{"formula": "rhombohedral Mg₂HfGeO₆", "sg": "R3, No. 146", "case": "+2.25% biaxial strain in the (0001) plane", "xc": "revTPSS", "calculated band gap [eV]": 3.44}
{"formula": "hexagonal Sc₂ZrN₂S₂", "sg": "P-6m2, No. 187", "case": "on the lattice of Lu2ZrN2S2", "xc": "LDA", "calculated band gap [eV]": 0.45}
{"formula": "TaVO5", "sg": "I4mm", "case": "on the lattice of TaNbO5", "xc": "B3LYP", "calculated band gap [eV]": 1.52}
{"formula": "monoclinic GeSi₅", "sg": "Pm, No. 6", "case": "+3.6% shear strain between [010] and [001]", "xc": "GFN1-xTB (tight binding)", "calculated band gap [eV]": 0.16}
{"formula": "Y3GaN4", "sg": "P3m1", "case": "at 8 GPa", "xc": "GW (G₀W₀@PBE)", "calculated band gap [eV]": 1.44}
{"formula": "ScInN2", "sg": "R-3m", "case": "at 2 GPa", "xc": "GW (G₀W₀@PBE)", "calculated band gap [eV]": 2.76}
{"formula": "rhombohedral Fe₂PtNi", "sg": "R-3m, No. 166", "xc": "vdW-DF-cx", "calculated band gap [eV]": 0.00}
{"formula": "IrCoGeSi", "sg": "P21", "case": "+3% biaxial strain in the (001) plane", "xc": "LDA", "calculated band gap [eV]": 0.00}
{"formula": "Zr₂S₃Se", "case": "freestanding sheet", "xc": "HSE06@PBE", "calculated band gap [eV]": 1.65}
{"formula": "LiNbO3-type InFeO₃", "xc": "HSE06", "remark": "not the ground state", "calculated band gap [eV]": 3.05}
{"formula": "orthorhombic TiV₂NbO₈", "sg": "Pmmm, No. 47", "xc": "AM05+U", "calculated band gap [eV]": 0.00}
{"formula": "monoclinic Mo₄Re", "sg": "C2/m, No. 12", "xc": "PBE", "calculated band gap [eV]": 0.00}
{"formula": "InGaS2", "sg": "P63mc", "xc": "PBE0@PBE", "calculated band gap [eV]": 2.48}
{"formula": "monoclinic GeSi₇", "sg": "Pm, No. 6", "case": "-2.4% uniaxial strain along [001]", "xc": "r2SCAN", "calculated band gap [eV]": 0.24}
{"formula": "monoclinic V₂TaNbO₈", "sg": "C2/m, No. 12", "xc": "MS2", "calculated band gap [eV]": 0.00}
{"formula": "orthorhombic VHf₂TaO₈", "sg": "Cmm2, No. 35", "xc": "HSE06", "calculated band gap [eV]": 2.84}